monoclinic Ba2Sc2O5 in P21/c / SevenNet-l3i5 (machine-learned potential) / compression modulus: 59 GPa